Simulation summary

cubic ZnS(110) with a cubic ZrN(100) overlayer / r²SCAN+rVV10 (remark: this method failed a lab check: work of separation) / work per unit area to separate the interface into two free surfaces 0.944 J m⁻²
Pmc21 ScAlN2(010) [wurtzite (10-10)] on P42/mbc SeO2(100) / r²SCAN+rVV10 / work per unit area to separate the interface into two free surfaces 1.38 J m⁻² / shortest nearest-neighbour distance across the interface 1.88 Å / interfacial dipole shift -3.77 eV